First-principles data

GaCdSbS (R3m, no. 160) | HSE06 | theoretical band-gap energy 0.90 eV
ZrBa₄O₆ (R3̄c, no. 167) | DD-r²SCANH with spin-orbit coupling | theoretical band-gap energy 5.50 eV
HfSe₂ (P3̄m1, no. 164) | HSE06+D3 | theoretical band-gap energy 0.81 eV; vs observed: band gap = 1.13 eV (CdI2 type, indirect, optical absorption)
Ag2O3 (Fdd2) | HSEsol | theoretical band-gap energy 1.94 eV
HgMgS₂ (I4̄2d, no. 122) | HSE06 | theoretical band-gap energy 2.31 eV
SnAlAgS₄ (I4̄, no. 82) | r2SCAN | theoretical band-gap energy 2.03 eV
In2Ti5N3 (R-3m) | r2SCAN | theoretical band-gap energy 0.00 eV
BaZrB₂O₆ (R3̄, no. 148) | DD-r²SCANH with spin-orbit coupling | theoretical band-gap energy 7.77 eV
CoNbAs (Pnma, no. 62) | r2SCAN | theoretical band-gap energy 0.00 eV
coesite (SiO₂) | DD-RSH-CAM | theoretical band-gap energy 10.51 eV; vs observed: SiO2 (quartz, P3121): band gap = 9.0 eV (approximate)
RhTbGe (Pnma, no. 62) | r2SCAN (remark: 4f levels left out) | theoretical band-gap energy 0.00 eV
CuMg2GaS4 (I-4) | DD-r²SCANH with spin-orbit coupling | theoretical band-gap energy 3.55 eV
InTaO3 (R-3) | HSE06 | theoretical band-gap energy 1.34 eV
Sn₃Ca₂O₈ (C2/m, no. 12) | G0W0 with spin-orbit coupling | theoretical band-gap energy 4.97 eV
Zn₂Na₂Si₂O₇ (Ama2, no. 40) | HSE06 | theoretical band-gap energy 5.31 eV
KMgP3O9 (P-6c2) | HSE06 | theoretical band-gap energy 7.01 eV
SnO (Cmce) | HSE06+D3 | theoretical band-gap energy 1.87 eV; vs observed: SnO (P4/nmm): band gap = 0.7 eV (indirect, optical absorption)
CdLaRbS₃ (Cmcm, no. 63) | r²SCAN+rVV10 | theoretical band-gap energy 2.94 eV
Ni₁₃Fe₃ (Im3̄m, no. 229) | r2SCAN | theoretical band-gap energy 0.00 eV
Cu₃Sr₂Ge₅ (Ibam, no. 72) | r2SCAN | theoretical band-gap energy 0.00 eV
In₂CuAsTe₂ (Cc, no. 9) | r2SCAN | theoretical band-gap energy 0.19 eV
Ru₃Mg₂O₈ (C2/m, no. 12) | r2SCAN | theoretical band-gap energy 0.00 eV
L10 PtNi (P4/mmm, no. 123) | r2SCAN | theoretical band-gap energy 0.00 eV; vs observed: Pt0.5Ni0.5 (alloy, disordered fcc, Fm-3m): band gap = 0 eV (a metal, no gap)
TaSe₂ (P6̄m2, no. 187) | r²SCAN+D4 | theoretical band-gap energy 0.00 eV; vs observed: TaSe2 (phase not stated): band gap = 0 eV (a metal, no gap)